{"formula": "VNiGe", "sg": "P21/m", "xc": "r2SCAN", "cell length a [Å]": 2.762, "b [Å]": 4.044, "lattice constant c [Å]": 6.776, "mass density [g/cm3]": 8.041, "avg. NN distance rNN [Å]": 2.417, "conventional unit cell angle β [degrees]": 96.00}
{"formula": "rhombohedral La2Y3", "sg": "R-3m, No. 166", "xc": "PBEsol", "electronic density of states near the Fermi level (within about 0.2 eV) [states/eV per atom]": 1.317, "polycrystalline shear modulus in the Voigt-Reuss-Hill approximation [GPa]": 24.32, "E_Hill [GPa]": 59.78, "elastic tensor component C11 [GPa]": 75.74, "elastic tensor component C12 [GPa]": 19.19, "elastic tensor component C13 [GPa]": 15.99}
{"formula": "tetragonal YPtZnAl2(100) surface", "sg": "I4mm, No. 107", "case": "12.2 Å thin film", "xc": "LDA", "electronic density of states near the Fermi level (within about 0.2 eV) [states/eV per atom]": 0.694}
{"formula": "tetragonal TaNbRu4Rh2", "sg": "P4/mmm, No. 123", "case": "W substituting for Nb (W_{Nb}), on 1 of 4 sublattice sites", "xc": "optB88-vdW", "remark": "doubtful: it includes the strain energy of another functional's geometry", "ΔE_sub [eV]": 0.51}
{"formula": "BeZn4S3Te2", "sg": "R3m", "xc": "PBEsol", "B0 [GPa]": 65}
{"formula": "tetragonal CoPt8(110) surface", "sg": "I4/mmm, No. 139", "case": "17.5 Å thin film", "xc": "PBEsol", "total magnetic moment per atom [μ_B/atom]": 0.44}
{"formula": "tetragonal U2O2Te(101) surface", "sg": "I4/mmm, No. 139", "case": "3.7 Å thin film", "xc": "PBEsol+SOC", "remark": "doubtful", "work function [eV]": 2.43}
{"formula": "hexagonal Mg3Ir2PtIn3(10-10) surface", "sg": "P-62m, No. 189", "case": "6.6 Å thin film", "xc": "r2SCAN+SOC", "remark": "doubtful", "electronic density of states near the Fermi level (within about 0.2 eV) [states/eV per atom]": 0.532}
{"formula": "rhombohedral Mg4Pt3", "sg": "R-3m, No. 166", "xc": "PET-OMAD-S (machine-learned potential)", "elastic tensor component C44 [GPa]": 35.90, "polycrystalline Poisson's ratio ν (Hill average)": 0.324, "longitudinal wave speed cL in a polycrystal [km s⁻¹]": 3.988, "transverse sound velocity vt of the polycrystalline aggregate [km s⁻¹]": 2.033, "θD from the mean sound velocity [K]": 262.5}
{"formula": "perovskite-type CdGeO3(001) surface", "case": "10.5 Å thin film", "xc": "LDA", "calculated energy band gap [eV]": 0.96}
{"formula": "tetragonal SmNi2Sb2", "sg": "P4/nmm, No. 129", "xc": "HSE12s", "remark": "not the ground state", "calculated energy band gap [eV]": 0.00}
{"formula": "trigonal Ta2WCN2", "sg": "P3m1, No. 156", "xc": "HISS", "electronic density of states near the Fermi level (within about 0.4 eV) [states/eV per atom]": 0.041}
{"formula": "hexagonal Zr6SnBi2(10-10) surface", "sg": "P-62m, No. 189", "case": "20.0 Å thin film", "xc": "SOGGA", "electronic density of states near the Fermi level (within about 0.2 eV) [states/eV per atom]": 0.772}
{"formula": "hexagonal VMoSi(10-10) surface", "sg": "P-62m, No. 189", "case": "23.0 Å thin film", "xc": "r2SCAN", "specific surface energy [J m⁻²]": 2.61}
{"formula": "LiInSi2O6 pyroxene(001) surface", "case": "10.1 Å thin film", "xc": "r2SCAN", "ionization potential (IP) [eV]": 6.24}
{"formula": "cubic CaAg2In", "sg": "Fm-3m, No. 225", "xc": "PBEsol", "electronic density of states near the Fermi level (within about 0.2 eV) [states/eV per atom]": 0.432, "mean carrier speed at the Fermi energy [10⁵ m/s]": 8.137}